Simulation summary

hexagonal Hg2Nd (P6/mmm) by r2SCAN => volume-normalised absorption cross-section of a small spherical particle in water over 400–700 nm 16 μm²/μm³, volume-normalised absorption cross-section of a small spherical particle in water over 700–1350 nm 5.9 μm²/μm³